First-principles data

Crystal & Space group & System & Functional & Remark & Result \\
\hline
Y4Ru3Ni & I4/mmm & (100) surface, 7.1 Å film & HSE06 & - & vacuum work function 3.7 eV \\
Ir$_2$FeTi$_3$ & P4/mmm & Mg substituting for Ti (13-fold site), 8.33% Mg-doped & r2SCAN & - & length of lattice vector a 2.951 Å; cell length c 9.744 Å; average distance from the impurity site to the 13 nearest atoms 2.761 Å; relative variation of the volume per atom -0.240 % \\
HfAuIn & P-6m2 & - & BEEF-vdW & doubtful: it includes the strain energy of another functional's geometry & formation energy per atom -0.2 eV atom⁻¹ \\
Hf$_3$C$_2$O & C2/m & - & PBEsol & - & D(E) averaged from about 0.4 eV below to about 0.4 eV above E$_F$ 0.240 states/eV per atom \\
Rb3K2CuAs2 & R-3m & - & PET-OMat-S (machine-learned potential) & - & G$_{Hill}$ 10.26 GPa; Young's modulus E in the Hill approximation 25.44 GPa; c$_{11}$ 29.99 GPa; c$_{12}$ 12.89 GPa; c$_{13}$ 5.29 GPa; c$_{33}$ 39.83 GPa \\
Ca2AsH & P4/nmm & (100) surface, 10.9 Å film & PBEsol & - & γ$_{surf}$ 0.7 J m-2 \\
Al$_3$Fe$_2$Ru & P4/mmm & - & PBEsol+DMFT & - & calculated energy gap 0.0 eV \\
BaSrPt2Ga2 & P-3m1 & Rb substituting for Ba, 1 in 4 & PBEsol & - & D(E) averaged from about 0.4 eV below to about 0.4 eV above E$_F$ 0.601 states/eV per atom \\